DFT results

r2SCAN+rVV10 predicts that Y:HfO2 in the antipolar Pbca phase, 12.5 cation% Y, with compensating V_O on 3.12% of O sites (in-plane cell vectors of the polar phase's (111) plane scaled by +2% biaxial strain, own orientation of lowest energy, one special quasi-random Hf28Y4O62 cell) has an average AIM (Bader) charge of Y of 2.25 e, an average AIM (Bader) charge of Hf of 2.73 e and an average AIM (Bader) charge of O of -1.38 e.